First-principles data

| Compound | Symmetry | Method | Density of states within about 0.4 eV of the Fermi level [states/eV per atom] |
|---|---|---|---|
| Zr₄AuGe | P4/mcc, no. 124 | LDA | 1.019 |